Calculated properties

Compound	System	Method	Remark	Result
SiCl₂* dissociation into SiCl* and Cl* on Si-terminated C54 TiSi₂(111) with 17.6 Si adatoms per nm²	1.36 nm² cell	harmonic transition-state theory on optB88-vdW//rev-vdW-DF2	the same calculation in rev-vdW-DF2 missed its lab check on clean surfaces' barriers; the layer has a lower arrangement that the search missed; the surface itself rearranges; the layer rearranges into a lower form than its reference; the search may have missed a lower arrangement of the layer	log10 of the reactive sticking coefficient at 300 °C 0.0
the reaction CO* → C* + O* on Rh(111) precovered with 4.0 CHC per nm²	1.01 nm² cell	harmonic transition-state theory on RPBE//rev-vdW-DF2	the barrier may be too high, as the path starts above the reactants' lowest state; the surface itself rearranges; the layer rearranges into a higher form than its reference, and a lower one may exist	decadic logarithm of the reactive sticking coefficient at 300 °C in the absence of blocking by the layer -22.3
reaction Ru(acac)3* → Ru(CH3C(O)CHC(CH2)O)(acac)2* + H* on Ru(0001) precovered with 12.6 Si per nm²	1.59 nm² cell, acac: acetylacetonate	harmonic transition-state theory on optB88-vdW//rev-vdW-DF2	the same calculation in rev-vdW-DF2 missed its lab check on clean surfaces' barriers; the layer has a lower arrangement that the search missed; the barrier may be far too high, as the path may not begin at the reactant's lowest pose; the surface itself rearranges; the layer rearranges into a lower form than its reference; the search may have missed a lower arrangement of the layer; only an estimate, as no saddle converged; may be too fast, as any rise to the separated fragments isn't counted	log10 of the reactive sticking coefficient at 300 °C -2.1
O₂* → 2 O* on EtCp-precovered Ir(111) (1.9 EtCp/nm²)	1.61 nm² cell	harmonic transition-state theory on r2SCAN+rVV10//rev-vdW-DF2	the same calculation in rev-vdW-DF2 missed its lab check on clean surfaces' barriers; any barrier to entering the layer is left out	decadic logarithm of the reactive sticking coefficient at 300 °C in the absence of blocking by the layer 0.0
reaction Si2H6* → 2 SiH3* on Si-terminated tetragonal MoSi2(112) precovered with 7.3 O per nm²	1.24 nm² cell	harmonic transition-state theory on RPBE//rev-vdW-DF2	the layer has a lower arrangement that the search missed; the surface itself rearranges; counts from the reactant's rearranged layer; may include a further rebuilding of the surface; any barrier to entering the layer is left out; DFT didn't follow the whole path	decadic logarithm of the reactive sticking coefficient at 300 °C in the absence of blocking by the layer -10.7
reaction Mo(PhEt)2* → Mo(cyclo[C(CHCH3)CHCHCHCHCH])(PhEt)* + H* on Mo(110) precovered with 9.1 NH per nm²	1.75 nm² cell, PhEt: ethylbenzene	harmonic transition-state theory on RPBE//rev-vdW-DF2	the layer rearranges into a higher form than its reference, and a lower one may exist; any barrier to entering the layer is left out; may be too fast, as any rise to the separated fragments isn't counted	decadic logarithm of the reactive sticking coefficient at 300 °C in the absence of blocking by the layer -28.3
reaction Cu(acac)2* → Cu(acac)* + acac* on Al-terminated θ-CuAl2(001)	acac: acetylacetonate	harmonic transition-state theory on rev-vdW-DF2	this method missed its lab check on barriers; the saddle has no imaginary mode on a rigid slab; the surface itself rearranges; it probably has a faster way to split	log10 of the reactive sticking coefficient at 300 °C 0.0
the reaction AlH3(N(CH3)3)* → AlH2(N(CH3)3)* + H* on Al/Ni-terminated NiAl(110) precovered with 22.4 Ni per nm²	0.94 nm² cell	harmonic transition-state theory on rev-vdW-DF2	this method missed its lab check on clean surfaces' barriers; may be too fast, as any rise to the separated fragments isn't counted	log10 of the reactive sticking coefficient at 300 °C 0.0